Computed values

When Ni3In2 [P-3m1, No. 164] is calculated with DFT-r2SCAN, the density of states N(E) averaged over approximately EF ± 0.2 eV is 0.775 states/eV per atom. When C2H6N10O2 [P-1] (+2% biaxial strain in the (001) plane, other dimensions held) is calculated with r2SCAN+D4 (remark: doubtful), the directional harmonic mean hole mass ⟨1/mh*⟩⁻¹ is 6.759 m_e. When Ta2Mo8AlNi [P-1, No. 2] is calculated with EAM (force field), the GH is 89.25 GPa, the Hill-averaged Young's modulus is 232.6 GPa, the Voigt-Reuss-Hill Poisson ratio ν_VRH is 0.303, the polycrystalline longitudinal sound velocity is 5.448 km/s, the shear sound speed (polycrystalline) is 2.896 km/s and the Debye temperature from elastic wave velocities is 383.9 K. When HfSnO4 [P-4m2, No. 115] (at 9 gigapascals) is calculated with DFT-r2SCAN, the volume is 10.8 Å3/atom.